First-principles data

Formula; Symmetry; Case; Functional; Total-energy difference E − E(ordered P2) [meV atom⁻¹]
orthorhombic ZrHfSiO₆; P222₁, orthorhombic; P2221 order with 100% unlike pairs; DFT-PBEsol; 0.005